Simulation summary

1. pair of bare Ru(0001) and, as its reference, amorphous HfO2 with 6.7 OH/nm², initial uptake of tris(acetylacetonato)ruthenium with no inhibitor, precursor partial pressure 10 Pa: transition-state theory on r2SCAN+rVV10 (no better than guessing on published processes) (remark: this method missed its lab check on sticking probabilities; first steps on ideal surfaces, not a film's selectivity; one patch of a glass that a learned potential made; this approach missed its lab check on selectivity; uptake on Ru(0001) may be too high) log10 of the uptake rate on Ru(0001) over that on HfO2 (250 °C) 6.6, log10 of the uptake rate on Ru(0001) over that on HfO2 (350 °C) 6.8